Simulation summary

hybrid DFT (HSE06) run on 4H-SiC in P63mc, Mg on Si's site next to Si on C's site, on the hexagonal site of Si and the quasi-cubic site of C, net spin 2 μB at charge +2 and 1 μB at charge +1, in a metastable form at charge +2 (remark: it has rearranged away from the named sites; one charge is never the lowest (negative U); such values missed their lab check) finished: emission width at 0 K (electron capture at charge +2) = 0.39 eV